First-principles data

When the Si_{Hf}–Lu_{Hf} pair in monoclinic HfO2 (charge 0, spin 1/2, about C1 symmetry, nucleus: Hf with 7 O at 2.02 to 2.32 Å, 2.11 Å from the atom with the most spin) is calculated with DFT-HSE06 (remark: a lower, rearranged state exists), the atomic spin population (Voronoi partitioning) is -0.002 electrons and the d-orbital spin population in the atom's PAW sphere is -0.002 electrons.

When the F_{N}–F_{N} pair in hexagonal GaN (charge +1, spin 1/2, about C1 symmetry, nucleus: Ga with 3 N at 1.97 to 1.99 Å and 1 Ga at 2.51 Å, 3.13 Å from the atom with the most spin) is calculated with PBEsol on HSE06 geometries (remark: this charge is never the stable one), the atomic spin population (Voronoi partitioning) is 0.059 electrons.

When Al on Zr's site next to Y on Hf's site in HfZrO4 (Pc) (polar orthorhombic phase, Hf and Zr in alternate (001) planes, charge -1, spin 1/2, about C1 symmetry, nucleus: Y with 7 O at 2.14 to 2.43 Å, part of the defect, 2.43 Å from the atom with the most spin) is calculated with DD-PBE0 on HSE06 geometries (remark: this charge is never the stable one), the atomic spin population (Voronoi partitioning) is -0.003 electrons.

We ran r2SCAN on HSE06 geometries on the F_{O}–C_{O} pair in cubic In2O3 (charge 0, spin 1/2, about C1 symmetry, nucleus: C with 4 In at 2.11 to 2.33 Å, part of the defect and with the most spin) (remark: this charge is never the stable one) and found that its atomic spin population (Voronoi partitioning) is 0.673 electrons.

We ran r2SCAN on HSE06 geometries on the Ni_{i}–Zn_{Si} pair in c-Si (charge -1, spin 1/2, about Cs symmetry, nucleus: Si with 4 Si at 2.33 to 2.36 Å, 4.52 Å from the atom with the most spin, mean of 2 alike) and found that its atomic spin population (Voronoi partitioning) is 0.025 electrons.

We ran r2SCAN on HSE06 geometries on Mg on Si's site next to interstitial Cu in alpha-quartz SiO2 (P3221) (charge +2, spin 3/2, about C1 symmetry, nucleus: Mg with 4 O at 1.91 to 1.95 Å, part of the defect, 1.95 Å from the atom with the most spin) and found that its atomic spin population (Voronoi partitioning) is -0.004 electrons.

When C on Al's site next to Ga on Al's site in α-Al2O3 (R-3c) (charge 0, spin 1/2, about C1 symmetry, nucleus: Al with 6 O at 1.75 to 2.17 Å, 3.15 Å from the atom with the most spin, mean of 2 alike) is calculated with r2SCAN on HSE06 geometries (remark: this charge is never the stable one), the atomic spin population (Voronoi partitioning) is 0.007 electrons.

We ran DFT-HSE06 on the V_{O}–Ca_{Y} pair in cubic Y2O3 (#206) (charge 0, spin 1/2, on the Y site with 6 O at a mean 2.28 Å, about C1 symmetry, nucleus: Y with 5 O at 2.17 to 2.31 Å, 3.71 Å from the atom with the most spin) and found that its atomic spin population (Voronoi partitioning) is 0.131 electrons, its net s-electron spin within the atom's projector augmented-wave sphere is 0.005 electrons, its spin-up minus spin-down p occupation in the atom's PAW sphere is 0.027 electrons, its d-orbital spin population in the atom's PAW sphere is 0.031 electrons and its f-electron spin density integrated over the atomic PAW sphere is 0.004 electrons.